Computed values

ZnCu3MnHf in R3m, #160 by MACE-MPA-0 (machine-learned potential) (remark: not the ground state) => compression modulus 127 GPa
ZnCd2STe2 in I-4m2 by PBEsol => compression modulus 50 GPa
SnZnCu2O4 in C2/m, #12 by PBEsol => compression modulus 133 GPa
Zn2CuMg in P4/mmm, #123 by PBEsol => compression modulus 81 GPa
Mg6S2Te3Se in Cm, #8 by PET-MAD-S 1.6 (machine-learned potential) => compression modulus 43 GPa
InZr2C in R3m, #160 by PBEsol => compression modulus 127 GPa; vs observed: InZr2C (MAX phase, P63/mmc): bulk modulus = 127 GPa
PbLi2 in Cmcm, #63 by HSE06 => compression modulus 29 GPa
PtSO4 in I-4, #82 by MACE-MPA-0 (machine-learned potential) => compression modulus 48 GPa
In2LaRbCl6 in R3, #146 by PBEsol => compression modulus 13 GPa
La2AsTe in P4/mmm, #123 by SevenNet-0 (machine-learned potential) => compression modulus 56 GPa
SnCa3F2 in Cmcm, #63 by PBEsol => compression modulus 45 GPa
AgCs3Br4 in Pm-3m, #221 by PBEsol => compression modulus 16 GPa
InCuPtMg in F-43m, #216 by HSE06 => compression modulus 115 GPa
BaCaBiBr in R-3m by PET-MAD-S 1.6 (machine-learned potential) => compression modulus 27 GPa
Ag2Cu2TiSe4 in I-42m by PBEsol => compression modulus 62 GPa
LaY2Cu3O6 in C2/m by PBEsol => compression modulus 121 GPa